gaseous MnBr(CO)4 (name: bromotetracarbonylmanganese) was studied in ωB97X-D3(BJ), where its maximum C-Mn-C angle equals 173 deg.
gaseous MnBr(CO)5⁻ (doublet, anion of: bromopentacarbonylmanganese) was studied in ωB97X-D3(BJ), where its maximum C-Mn-C angle equals 163 deg.